Task: estimate the HSE result for Zr3CuAu2Ga3Sn3 [#2] (-1% biaxial strain parallel to (010)).
Answer: calculated band gap 0.00 eV